First-principles data

At the r2SCAN-D4/SMD//B3LYP-D4 with 12 explicit outer waters level, complex formation in aqueous solution according to [Cu(H2O)4]⁺ + CH4N2O ⇄ [Cu(CH4N2O)(H2O)2]⁺ + 2 H2O (ligand, in any protonation state: urea) (remark: the same calculation in ωB97M-V/SMD missed its lab check; the method's mean absolute error on like measurements is 1.9 log units) shows a log₁₀ K_bind (25 °C) of 1.3.